Simulation summary

Pd$_{12}$CuIn$_3$ (No. 123), Sn$_\text{In}$ defect (site 1 of 2), site fraction 1/6 by r2SCAN+D3(BJ)-ATM+SOC => density of states within about 0.4 eV of the Fermi level 0.698 states/eV per atom
dimagnesium silicide (No. 189), Mg$_\text{Si}^{×}$ defect (site 1 of 2), magnesium-rich, 54 atoms/cell by DFT-HSE06 (remark: doubtful: it includes the strain energy of another functional's geometry) => formation energy 2.0 eV
HfGe$_2$Si$_3$N$_8$ (No. 12), V$_\text{N}^{×}$ defect (next to 2 Ge and 2 Si), 56-atom supercell, referenced to the pure elements by DFT-PBEsol => formation energy 3.3 eV
Ca$_2$MgWN$_4$ (010) surface (No. 31), 12.8 Å thick film by TASK (remark: doubtful) => calculated band gap 2.6 eV